Computed values

compound  case  functional  remark  average length of the stretching bonds [Å]
alpha-cristobalite SiO2 (101) surface carrying 4.9 × 10¹⁴ single silanols/cm²  band of the symmetric C-H stretch of CH3 bonded to Ga (2 modes per cell) at the reacting site after the step Hf-O-H* + GaMe3 → Hf-O-GaMe2* + CH4 (earlier: HfCl4 binds at O-H and loses Cl as HCl, then H2O replaces the grafted group's Cl with OH, releasing HCl (three times)), 1.6 nm² cell  PBEsol  the product may have lower forms  1.102